DFT results

* LaY2LuO6 (space group P3m1), neutral O vacancy (next to 3 La, 6 O and 3 Y), 30-atom cell: HSE06 calculated largest E$_{g}$ near the Fermi energy 3.151 eV, calculated ε(lowest unoccupied) − ε(highest occupied) 1.904 eV
* Cu2 Zn1(001) slab (space group Cmcm), 9.2 Å film: PBEsol γ$_{surf}$ 1.60 J m-2
* Cd1 Te2 Zn1(110) slab (space group I$\bar{4}$2d), 4.5 Å film: HSE06@PBE ionisation energy 5.84 eV
* α-rhodium sesquioxide: PBEsol0 calculated lowest direct bandgap 3.379 eV; vs expt.: Rh2O3 (III, Pbca): band gap = 1.2 eV
* HfPt2Se5Te (space group Cm), (010) surface, 3.8 Å film: PBEsol mean nearest-neighbour (NN) spacing 2.444 Å, film thickness measured between the outermost atomic centers 4.326 Å, separation of the closest pair of atoms 2.365 Å
* Ag1 As1 Ba1(11$\bar{2}$0) slab (space group P6$_{3}$/mmc), 11.4 Å film: r2SCAN conduction band minimum below the vacuum level 3.22 eV
* Zr2Ga (space group I4/mcm): TPSS calculated E$_{g}$ 0.00 eV; vs expt.: band gap = 0 eV (C16, a metal, no gap)
* Ga2PAs (space group C2), Se substituting for P (site 3 of 3), 1 in 9: PBE (remark: doubtful) substitution energy 0.36 eV
* La2 Lu1 O6 Y1 (space group Pm): PBEsol Γ-point frequency of the computational cell's topmost phonon branch 546.1 cm^-1, excess enthalpy over a mechanical mixture of Pm La$_{3}$YO$_{6}$ and Pm Lu$_{3}$YO$_{6}$ 4.724 meV/atom
* CoFe, (110) film, about 12 Å thick, with Pt for the outermost Fe: LDA WF 5.77 eV
* Fe2MoNi2 (space group C2/m): LAK (remark: doubtful: it includes the strain energy of another functional's geometry) heat of formation 0.18 eV per atom
* lithium zinc phosphide, slab cut parallel to the (110) plane, about 8 Å thick, with Ag for the outermost Li: PBEsol mean nearest-neighbour (NN) spacing 2.424 Å, z$_{max}$ − z$_{min}$ of the atomic positions 6.414 Å, first-neighbor distance from a substitutional site to the film's host atoms 2.533 Å
* scotlandite (lead(II) sulfite): r²SCAN+rVV10 (remark: doubtful: it includes the strain energy of another functional's geometry) heat of formation -1.51 eV per atom; vs expt.: PbSO3 (phase not stated): formation enthalpy = -669.9 kJ/mol (298 K)
* Cd1 O3 Zn2 (space group Cmc2$_{1}$): LDA heat of formation -1.45 eV per atom
* Al1 Ga1 In2 S2 Te2 (space group C2): PBE density 4.471 g/cm³, mean nearest-neighbour (NN) spacing 2.605 Å, lattice parameter along the a axis 10.80 Å, lattice constant b 8.519 Å, unit-cell parameter c 6.498 Å, β (conventional cell) 126.7 °
* Hf1 O6 Pb1 Sr1 Zr1 (space group I$\bar{4}$): PBE (remark: doubtful: it includes the strain energy of another functional's geometry) heat of formation -2.95 eV per atom